r²SCAN run on MgCd4Ge2Te4Se3 (space group #156) finished: V/N = 29.9 Å³/atom
r2SCAN+rVV10 run on Rh2IrTe3 (space group #194), (10-13) face finished: surface energy = 0.72 J/m²
r²SCAN run on Mn2CoAl3 (space group #123) finished: ρ_calc = 5.32 g cm⁻³, E_hull (compound itself excluded from the hull) = 14 meV atom⁻¹, cohesive energy = 4.04 eV/atom, density of states at the Fermi level = 0.36 per eV per atom
r2SCAN with the gap of HSE06, with independent particles run on AgGe2P3 (space group #36) finished: film extinction coefficient at 365 nm = 2.00, thin-film refractive index (n) at λ = 365 nm = 3.75
r²SCAN run on Rb2Si4O9 (space group #12) finished: E_hull (compound itself excluded from the hull) = 20 meV atom⁻¹
HSE06, of the electrons alone, at long wavelengths run on CsTl4Al5Ge5O20 (space group #81) finished: optical index n = 1.632, birefringence δ = 0.034
isotropic Eliashberg theory in r2SCAN run on CaAl4Ti5N10 (space group #156), spin-orbit: if heavy finished: Tc (isotropic Migdal–Eliashberg) = 18.2 K
r²SCAN run on Ti3InO (space group #221) finished: V/N = 14.8 Å³/atom